Computed values

## Hf2Pd on SiGe(001)
r2SCAN with HSE06 band edges results
remark: this method failed its lab check
Schottky barrier to the conduction band: 0.46 eV
Schottky barrier to the valence band: 0.57 eV

## Ag(111) bonded to X2 oxyorthosilicate-structured Y₂SiO₅(001)
r2SCAN+rVV10 with HSE06 band edges results
Schottky barrier to the conduction band: 3.55 eV

## GaN–a-Ta₀.₇In₀.₃O₂.₂ interface
r2SCAN with hybrid band edges results
remark: a learned potential made the glass; this method failed a lab check: barrier for electrons
conduction-band offset ΔE_c (barrier for electrons): 0.999 eV

## A15 Nb₃Te(100) contact to tetragonal ZnP₂(001)
r2SCAN+rVV10 with HSE06 band edges results
remark: this method failed a lab check: a barrier's change between two metals on one substrate
Schottky barrier to the conduction band: 0.99 eV
Schottky barrier to the valence band: 1.14 eV

## InAs–a-Nb₀.₉Y₀.₁O₂.₄ interface
r2SCAN with hybrid band edges results
remark: a learned potential made the glass; this method failed its lab check
conduction-band offset ΔE_c (barrier for electrons): 2.143 eV
valence-band offset ΔE_v (barrier for holes): 3.132 eV

## monolayer ZrS₂ in contact with Td-MoTe₂
r2SCAN+rVV10 with HSE06 band edges results
remark: this method failed a lab check: a barrier's change between two contacts, against spectra
Schottky barrier to the conduction band: 0.268 eV
Schottky barrier to the valence band: 1.718 eV

## hexagonal PdTe(101̄0) contact to rhombohedral RhF₃(101̄4)
r2SCAN+rVV10 with HSE06 band edges results
remark: this method failed a lab check: a barrier's change between two metals on one substrate
Schottky barrier to the conduction band: 1.61 eV
Schottky barrier to the valence band: 1.59 eV

## NiAl/Si(110) interface
r2SCAN with HSE06 band edges results
remark: this method failed its lab check
Schottky barrier to the conduction band: 0.51 eV
Schottky barrier to the valence band: 0.61 eV

## TiCu2Al on AlN(0001)
r2SCAN with HSE06 band edges results
remark: this method failed its lab check
Schottky barrier to the conduction band: 2.02 eV
Schottky barrier to the valence band: 3.59 eV

## Ni₂In₃/CdS(0001) interface
r2SCAN with HSE06 band edges results
remark: this method failed its lab check
Schottky barrier to the conduction band: -0.08 eV
Schottky barrier to the valence band: 2.24 eV

## PdSi/Si(001) interface, with interfacial Sr
r2SCAN with HSE06 band edges results
remark: this method failed its lab check
Schottky barrier to the conduction band: 0.40 eV
Schottky barrier to the valence band: 0.72 eV

## Pt₂Sn₃/CdZnTe₂(110) interface
r2SCAN with HSE06 band edges results
remark: this method failed its lab check
Schottky barrier to the conduction band: 0.77 eV
Schottky barrier to the valence band: 0.70 eV

## (010)-oriented NiSi contact on (001)-oriented silicon, with nitrogen substituted for silicon at the interface, sheet concentration of 1.69×10¹⁴ atoms/cm²
HSE06 results
remark: another sort of site lies lower; a nearly equal site gives another shift; a lone dopant may differ; an idealized interface; the same calculation in r2SCAN failed its lab check
electron Schottky barrier height: 0.83 eV
valence-band Schottky barrier: 0.32 eV

## CoSi₂/Si(111) interface
r2SCAN with HSE06 band edges results
remark: this method failed its lab check
Schottky barrier to the conduction band: 0.45 eV
Schottky barrier to the valence band: 0.67 eV
experiment: CoSi2 on Si: Schottky barrier for electrons 0.65 eV (n-type), Schottky barrier for holes 0.42 eV (single crystal, film, (110) face, p-type, epitaxial (110), tentatively 8-fold interface)

## full-Heusler Co₂FeAl(111) contact to cubic BaSe(100)
r2SCAN+rVV10 with HSE06 band edges results
remark: this method failed a lab check: a barrier's change between two metals on one substrate
Schottky barrier to the conduction band: 0.21 eV
Schottky barrier to the valence band: 2.46 eV

## amorphous Hf0.8Sc0.2O1.9 on monolayer WSe2
r2SCAN with hybrid band edges results
remark: a learned potential made the glass; this method failed its lab check
conduction-band offset ΔE_c (barrier for electrons): 1.656 eV
valence-band offset ΔE_v (barrier for holes): 2.814 eV

## cubic LaZn(111) contact to orthorhombic AlGaN₂(010) [wurtzite (10-10)]
r2SCAN+rVV10 with HSE06 band edges results
remark: this method failed a lab check: a barrier's change between two metals on one substrate
Schottky barrier to the conduction band: 2.02 eV
Schottky barrier to the valence band: 2.37 eV

## tetragonal YSi₂(001) contact to orthorhombic perovskite YScO₃(001)
r2SCAN+rVV10 with HSE06 band edges results
remark: this method failed a lab check: a barrier's change between two metals on one substrate
Schottky barrier to the conduction band: 2.38 eV
Schottky barrier to the valence band: 3.92 eV

## Ru(0001) bonded to rock salt-structured MgO(001)
r2SCAN+rVV10 with HSE06 band edges results
Schottky barrier to the conduction band: 3.75 eV

## tetragonal TiAlN₂(001) [rock salt (100)] contact to sodalite-type Ca₄Al₆O₁₃(100)
r2SCAN+rVV10 with HSE06 band edges results
remark: this method failed a lab check: a barrier's change between two metals on one substrate
Schottky barrier to the conduction band: 0.65 eV
Schottky barrier to the valence band: 4.95 eV

## B2 PrCd(100) contact to rhombohedral NaLuS₂(101̄4)
r2SCAN+rVV10 with HSE06 band edges results
remark: this method failed a lab check: a barrier's change between two metals on one substrate; 4f levels left out
Schottky barrier to the conduction band: 0.28 eV
Schottky barrier to the valence band: 2.97 eV

## YRh₂/InGaP₂(001) interface
r2SCAN with HSE06 band edges results
remark: this method failed its lab check
Schottky barrier to the conduction band: 0.59 eV
Schottky barrier to the valence band: 1.14 eV

## hexagonal Ru(0001) contact to cubic KZnF₃(110)
r2SCAN+rVV10 with HSE06 band edges results
remark: this method failed a lab check: a barrier's change between two metals on one substrate
Schottky barrier to the conduction band: 2.44 eV
Schottky barrier to the valence band: 3.94 eV

## Rh(111) on SnO2(100) (rutile structure)
r2SCAN+rVV10 with HSE06 band edges results
remark: the interface didn't stay intact
Schottky barrier to the conduction band: 0.34 eV